Computed values

YRuPdSi2 (yttrium ruthenium palladium silicide) [I-4m2], Ga on the Si site, substituted fraction x = 1/10 / r²SCAN / substitution energy 0.59 eV
pyrite-type MgO2, Ba on the Mg site, substituted fraction x = 1/16 / HSE / substitution energy 1.89 eV
AlAsSe3 [C2/m], Te on the Se site (next to 2 Al and 1 As), substituted fraction x = 1/18 / HSE06+D3(BJ) (remark: doubtful: it includes the strain energy of another functional's geometry) / substitution energy 0.85 eV
In3Ga2AlAs6 (indium gallium aluminum arsenide) [P1], Si on the As site (site 1 of 3), substituted fraction x = 1/18 / HSE / substitution energy 1.97 eV
intermetallic UV2 [Fd-3m], La on the U site, substituted fraction x = 1/8 / GGA-PBEsol / substitution energy 1.29 eV
intermetallic AgGa6Sn [P4/mmm], Au on the Ag site, substituted fraction x = 1/4 / vdW-DF-cx (remark: doubtful: it includes the strain energy of another functional's geometry) / substitution energy -0.29 eV
intermetallic TiMnGa4 [P4/mmm], Hf on the Ti site, substituted fraction x = 1/4 / SevenNet-l3i5 (machine-learned potential) / substitution energy 0.44 eV
FeAl3Si2 (iron aluminum silicide) [I4cm], Mn on the Fe site, substituted fraction x = 1/4 / SevenNet-0 (machine-learned potential) / substitution energy 0.35 eV
Ti6GaC (titanium gallium carbide) [R-3], N on the C site, substituted fraction x = 1/4 / r2SCAN+SOC / substitution energy -2.17 eV
ScIn2S4 (scandium indium sulfide) [Imma], Sn on the In site (4-fold site), substituted fraction x = 1/8 / r2SCAN+D3(BJ)-ATM / substitution energy 0.55 eV
intermetallic Sc4RuZnGa2 [R-3m], Ir on the Ru site, substituted fraction x = 1/4 / PET-OMat-S (machine-learned potential) / substitution energy -0.82 eV
Ra2PbTeO6 [Fm-3m], Al on the Pb site, substituted fraction x = 1/4 / GGA-PBEsol (remark: doubtful) / substitution energy -1.48 eV
ordered Cd0.6Hg0.4Se [Cm], In on the Cd site (site 2 of 2), substituted fraction x = 1/9 / PET-OMat-S+D3(BJ) (machine-learned potential) / substitution energy 0.05 eV
K2SrThSe4 (potassium strontium thorium selenide) [P2/m], La on the Th site, substituted fraction x = 1/4 / r²SCAN / substitution energy 1.35 eV
rock-salt TiC [Fm-3m], Cl on the C site, substituted fraction x = 1/27 / r²SCAN (remark: doubtful) / substitution energy 0.48 eV
CsLiHgTe2 (cesium lithium mercury telluride) [I-4m2], Na on the Li site, substituted fraction x = 1/5 / GGA-PBEsol / substitution energy 0.33 eV
Sr4Nb3O10 (strontium niobium oxide) [I4/mmm], Y on the Sr site (9-fold site), substituted fraction x = 1/8 / HSE / substitution energy 0.96 eV
CaIrPtSi2 (calcium iridium platinum silicide) [Cmme], Ag on the Ir site, substituted fraction x = 1/6 / DFT-LDA (remark: doubtful: it includes the strain energy of another functional's geometry) / substitution energy 1.88 eV
MgZn5S3Se3 [Cm], Au on the Zn site (site 4 of 5), substituted fraction x = 1/15 / HSE / substitution energy 3.01 eV
A15 Nb3Al [Pm-3n], Ag on the Nb site, substituted fraction x = 1/24 / GGA-PBEsol / substitution energy 0.24 eV
1T-SiTe2, Nb on the Si site, substituted fraction x = 1/18 / r2SCAN+D3(BJ) / substitution energy -0.96 eV
keithconnite (Pd20Te7), Al on the Pd site (site 1 of 4), substituted fraction x = 1/20 / r2SCAN+SOC (remark: doubtful: it includes the strain energy of another functional's geometry) / substitution energy -0.91 eV
Sr2MoO5 (strontium molybdenum oxide) [C2/m], Rb on the Sr site (6-fold site), substituted fraction x = 1/8 / HSE / substitution energy 4.31 eV
CaSO4 [I41/a], In on the Ca site, substituted fraction x = 1/8 / r²SCAN / substitution energy 6.25 eV